Simulation summary

1. monoclinic CrCoSi$_6$As$_6$ (P2$_1$): DFT-PBE unit cell dimension a 6.270 angstrom, lattice constant b 6.040 angstrom, lattice parameter c 13.63 angstrom, conventional unit cell angle β 90.50 deg
2. orthorhombic Cr$_3$NiB$_6$ (Amm2): DFT-PBE unit cell dimension a 2.957 angstrom, lattice constant b 2.960 angstrom, lattice parameter c 17.86 angstrom
3. HfAl (P-6m2), -1% uniaxial strain along [1-100]: DFT-PBEsol unit cell dimension a 3.007 angstrom, lattice parameter c 4.828 angstrom, D$_{calc}$ 8.952 g/cm³, mean NN distance 2.974 angstrom, min. Hf–1NN distance 2.974 angstrom, longest Hf bond length in the first coordination shell 3.045 angstrom [measured: unstrained HfAl (Bf type, Cmcm): density = 8.97 g/cm³ (powder, directly measured density)]
4. tetragonal Hf$_2$Nb$_2$CrN$_5$ (I4/mmm), ε$_{biax}$ = -1.2% in the (001) plane: DFT-PBEsol unit cell dimension a 3.070 angstrom, lattice parameter c 22.00 angstrom, D$_{calc}$ 10.65 g/cm³, mean NN distance 2.115 angstrom, min. N–1NN distance 2.042 angstrom, longest N bond length in the first coordination shell 2.335 angstrom